Computed values

We ran r²SCAN+rVV10 on rescaled PBEsol geometries on the (597) surface of NiSi₂ (nickel disilicide) (CaF₂ structure, non-reconstructed, cut off-axis from (111), complete Si–Ni–Si sandwich atop each terrace, step-edge termination with the next-to-lowest PBEsol energy midway between the Si-rich and Ni-rich limits, fewest neighbors on Si (5), 1 more Si per edge repeat than bulk and terraces account for) (remark: not checked against measurements) and found that its vacuum work function is 4.79 eV. When an O atom (bonded to 1 In and 2 Ga; 2.55 Å from the defect) at an O vacancy holding one H (charge -1; as H on metal; the missing O was bonded to 3 Ga; nearest metals Ga at 1.6 Å, Ga at 2.1 Å, Ga at 2.9 Å, In at 3.1 Å and In at 3.4 Å) in amorphous ternary oxide containing indium and gallium in a mole ratio of 1 to 2 is calculated with r²SCAN (remark: not checked against measurements; a learned potential made the glass; metals trap two of the electrons, and in HSE06 such forms are almost never as stable as charge +1; includes a lasting rearrangement of the glass; without the cell's charged background, about 0.2 eV higher per unit of positive charge; with the core hole its sign may differ), the initial-state O 1s core-level binding energy shift relative to the O average in the defect-free film is 0.27 eV and the O 1s BE shift (initial state only, same atom, defective minus pristine) is 0.24 eV. When a B atom (bonded to 3 Cl, and to Ge of the surface) of intact adsorbed BCl3 on bare Ge(100), with buckled dimers (p(2×2)) (coverage 0.78 per nm²) is calculated with HSE06 ΔSCF on r²SCAN+rVV10 geometries (remark: not checked against measurements; partly dissociated, with a bond stretched by over 18%; at best metastable, as a reacted form is lower; less sure, as electrons probably drifted into a level that the hole pulls down), the B 1s binding energy shift relative to B bonded to 3 Cl in gas-phase BCl₃ is -3.86 eV. We ran r²SCAN+rVV10 + SOC on Cl_Se in free-standing monolayer InSe (remark: such values missed their lab check) and found that its (+/−) level relative to the valence band maximum is 1.66 eV, its (+/−) level's depth below the conduction band minimum is 0.39 eV and its vacuum-referenced (+1/-1) charge transition level is -4.58 eV. We ran RPBE//rev-vdW-DF2 on the reaction SiH2I2* → SiH2I* + I* on Co/Si-terminated CoSi(100) precovered with 3.4 CO per nm² (1.17 nm² cell) (remark: an adsorbed state may be short-lived) and found that its forward barrier Ea,fwd, referenced to the adsorbed reactant is 0.40 eV. We ran r²SCAN on 3C-SiC (space group F-43m) doped with 1.5×10²¹ cm⁻³ Se occupying 3.12% of the C sites (neutral dopants arranged periodically, fixed undoped r2SCAN cell, without spin-orbit interaction) (remark: not checked against measurements) and found that its penetration of the Fermi level into the conduction band of the impurity-free host with as many electrons in a uniform positive background is 0.963 eV. We ran r²SCAN+rVV10 on an antiparallel bilayer of H-WTe2 on PtS2 with its upper layer shifted 7/12 of the cell's long diagonal from AbC CbC stacking (sites lettered from the bottom, anions in capitals, strained to a common lattice, AbC AcA is at 1/3) (remark: not checked against measurements) and found that its energy relative to AbC AcA stacking is 27.15 meV per unit cell, its vertical distance between the nearest atomic planes of adjacent layers is 3.339 Å and its electrostatic potential jump from the vacuum below to the vacuum above is 243.0 mV. We ran r²SCAN-D4/SMD//B3LYP-D4 on aqueous-phase scission of the tin–oxygen bond in SnF₃-OSn(OH)₃ (a molecular model for SnO₂) by H₂O₂ (whose oxygen–oxygen bond stays intact) (3 additional explicit waters, etchant concentration 1 mol/L, via initial coordination of the entering group to the metal) (remark: this method missed its lab check; includes the metal's uptake of water; the metal may hold too few waters; forms with a further bridge, which can be much lower, were left out) and found that its Gibbs free energy of the reactant complex relative to the separated reactants at 25 °C is -151.4 kJ/mol, its activation free energy from the separated reactants to the first transition state (Sn–O bond formation) at 25 °C is -115.3 kJ/mol, its free energy of intermediate 1 (bond not yet cleaved, new ligand other than water bound to the metal) at 25 °C with respect to the separated reactants is -140.3 kJ/mol, its ΔG(separated reactants → TS2) at 25 °C with 2 H transfers in TS2 is -117.7 kJ/mol, its second-intermediate free energy referenced to the free reactants (bond not yet broken, entering group other than water bonded to the metal, 25 °C) is -165.5 kJ/mol and its G(TS3, Sn-O breaking) − ΣG(isolated reactants) at 25 °C is -110.5 kJ/mol. When a Si atom (bonded to 3 Si at 2.33 to 2.34 Å and 1 Ge at 2.37 Å; 2.6 Å from the defect's centre; 8.9 Å into the Si0.75Ge0.25 from the interface) at interstitial H (charge -1; 8.9 Å into the Si0.75Ge0.25 from the interface) in a stack of SiO₂/Si₀.₇₅Ge₀.₂₅(001) stack with the Si₀.₇₅Ge₀.₂₅ coherently strained to silicon is calculated with HSE (remark: one small model of the interface; the alloy is an ordered stand-in), the IAO partial charge on Si in the ground state is 0.01 e. When a substitutional Ga impurity at the Al site neighboring a substitutional Hf impurity at the Al site in alpha-aluminum oxide (R3̄c) (charge 0, spin 1/2, about C3 symmetry, nucleus: O with 2 Al at 1.80 Å and 1 Hf at 2.04 Å, 2.42 Å from the atom with the most spin, mean of 3 alike) is calculated with HSE (remark: this charge is never the stable one), the isotropic hyperfine interaction with the oxygen-17 nucleus is -56.0 MHz, the ¹⁷O dipolar hyperfine coupling T (A∥ = a_iso + 2T) is -14.9 MHz, the ¹⁷O nuclear quadrupole coupling e²Qq/h is -2.97 MHz, the quadrupole asymmetry parameter is 0.49, the ∫(ρ↑ − ρ↓) dV over the atom's Voronoi cell is 0.102 electrons and the l = 0 projected spin population in the atom's PAW sphere is 0.006 electrons. We ran rev-vdW-DF2 on Al(CH₃CH(CH₂)CH₃)F(ads) on NiAl(100) (Al-terminated) and found that its net QTAIM charge on the adsorbate is -0.53 e, its ΔΦ upon adsorption (1 adsorbate per 1.0 nm²) is -0.01 eV and its highest unscaled harmonic adsorbate frequency ω_max is 2998 cm⁻¹. We ran transition-state theory with Eckart tunneling on PBE0-D3(BJ)//ωB97X-D3(BJ) on the gas-phase ligand exchange Zr(N(CH₃)₂)4 + Si₂H₆ → ZrH(N(CH₃)₂)3 + CH₃N(CH₃)SiH₂SiH₃ (remark: not checked against measurements) and found that its common logarithm of the high-pressure limiting rate coefficient in cm³ molecule⁻¹ s⁻¹ at 100 °C is -18.3, its common logarithm of the high-pressure limiting rate coefficient in cm³ molecule⁻¹ s⁻¹ at 200 °C is -17.7, its common logarithm of the high-pressure limiting rate coefficient in cm³ molecule⁻¹ s⁻¹ at 300 °C is -17.4 and its common logarithm of the high-pressure limiting rate coefficient in cm³ molecule⁻¹ s⁻¹ at 400 °C is -17.0. We ran HSE06 on r²SCAN geometries on a Ga atom (bonded to 4 O; to 5 O without the defect; 2.43 Å from the defect) at an O vacancy holding one H (charge +1; as H on metal; the missing O was bonded to 3 Ga; nearest metals Ga at 1.9 Å, Ga at 2.0 Å, Ga at 2.4 Å, Ga at 2.8 Å and Ga at 3.6 Å) in amorphous Ga2O3 (remark: such values missed their lab check; a learned potential made the glass) and found that its C_Q(⁷¹Ga) is 15.7 MHz. We ran r²SCAN+rVV10 on a free-standing ZrO₂ slab (parent phase: monoclinic P21/c, orientation: (1̄11), cation layers: 5) (adsorbate density 4 HF/44 Å² on each face) (remark: not checked against measurements) and found that its tensile surface stress along the 6.76 Å in-plane lattice vector (compression negative) is -0.36 N/m, its tension-positive surface stress at right angles to the cell's 6.76 Å side is -0.57 N/m and its unsigned shear surface stress along the cell's 6.76 Å side is 0.22 N/m. When a near-interface V_Ga at HfO₂/GaN(0001) (3.5 Å into GaN from interface 1, Ga-polarity (0001) face of GaN touching HfO₂, 4 bonds to N) is calculated with r²SCAN (remark: one site in one model; a metastable level in HSE06; a broken-symmetry spin state; the same calculation in HSE06 missed its lab check), the thermodynamic charge transition level ε(0/-1) referenced to the GaN valence band maximum is 0.39 eV. When F₂ bound to hydroxylated bixbyite-phase In₂O₃(111), areal density of bridging OH 3.4/nm² (non-dissociative adsorption, θ = 0.56 nm⁻²) is calculated with RPBE-D3//r²SCAN+rVV10 (remark: not checked against measurements; partly dissociated, with a bond stretched by over 18%; at best metastable, as a reacted form is lower in r2SCAN+rVV10), the E_ads (negative for stable adsorption) is -0.56 eV. When α-Ga2O3 (R-3c) with Ta on 3.12% of the Ga sites (1.3×10²¹ cm⁻³) (periodic array of neutral dopants, at the undoped r2SCAN lattice, site symmetry 1, no spin-orbit coupling) is calculated with LAK on r²SCAN geometries (remark: not checked against measurements), the calculated intrinsic band gap of the host material is 3.834 eV. We ran ωB97X-D3(BJ) on the bimolecular gas-phase exchange Ta(CH₃O)₅ + Al(CH₃)₃ → Ta(CH₃O)₄(CH₃) + Al(CH₃O)(CH₃)₂ and found that its S(products) − S(reactants) at 298 K and 1 bar is 8.0 J/(mol K) and its reaction zero-point energy change ΔE_ZPE is 1.8 kJ/mol. We ran r²SCAN on r²SCAN+rVV10 geometries on a C atom (bonded to 3 H and N; one of 6 alike) of intact adsorbed HfCp(NMe2)3 on bare Pd(111) (coverage 0.95 per nm²) and found that its atoms-in-molecules (AIM) charge on C in the ground state is 0.31 e, its q_Bader(C) with the core hole (hole charge included) is -0.79 e and its Bader electrons gained by the adsorbate upon core-hole creation (overestimates the charge transfer) is 0.59. When a Se interstitial in ZnSe (zinc selenide) (total spin moment of 1 μB in the +1 charge state and 0 μB in the 0 charge state) is calculated with HSE, the (+/0) level relative to the valence band maximum is 0.40 eV and the (+/0) level's depth below the conduction band minimum is 2.02 eV. We ran harmonic transition-state theory on optB88-vdW//rev-vdW-DF2 on Si₂Cl₆* → 2 SiCl₃* over Si-terminated NbSi₂(101̄2) bearing 6.5 CH₃ per nm² (cell cross-section 1.53 nm^2) (remark: the same calculation in rev-vdW-DF2 missed its lab check on clean surfaces' barriers; the surface itself rearranges; the layer rearranges into a higher form than its reference, and a lower one may exist; may include a further rebuilding of the surface; any barrier to entering the layer is left out; may be too fast, as any rise to the separated fragments isn't counted; further bonds break past the saddle) and found that its log10 of the reactive uptake coefficient at 300 °C, excluding site blocking by the layer is -13.9. We ran r²SCAN on HSE06 geometries on B on Al's site next to O on N's site in wurtzite AlN (P63mc) (charge 0, spin 1/2, about Cs symmetry, nucleus: Al with 4 N at 1.88 to 1.94 Å, 3.25 Å from the atom with the most spin) (remark: the isotropic part lacks core polarization) and found that its ²⁷Al isotropic hyperfine coupling constant is 78.7 MHz and its ²⁷Al dipolar hyperfine coupling b (A∥ = a_iso + 2b) is 3.31 MHz. When a substitutional Cd impurity at the Ga site neighboring a Ga vacancy in GaN (gallium nitride) (total spin moment of 1 μB in the +1 charge state and 0 μB in the 0 charge state) is calculated with HSE (remark: the same atoms are lower as another defect; such values missed their lab check), the spectral width of the emission at T = 0 K (e⁻ capture, initial q = +1) is 0.42 eV and the full width at half maximum of the emission band at 0 K for hole capture at charge 0 is 0.32 eV. We ran HSE06 (partly with r²SCAN force constants) + T-matrix and Boltzmann transport on interstitial B in wurtzite BeO (P63mc) (charge +3, no free-carrier scattering, averaged over directions) (remark: the same calculation in r2SCAN missed its lab check on dopants that give free carriers; the defect's scattering is probably a little low) and found that its 300 K lattice thermal conductivity at a defect density of 1E17 cm-3 is 382 W/(m K), its κph (T = 300 K, n_def = 1 × 10¹⁸ cm⁻³) is 374 W/(m K), its lattice thermal conductivity (LTC) with 1 × 10^19 defects/cm^3 at T = 300 K is 315 W/(m K), its κL at 300 K with 1 × 10²⁰ defects/cm³ is 156 W/(m K) and its phonon thermal conductivity at 300 K and a defect density of 1 × 10²¹ cm⁻³ is 59.1 W/(m K).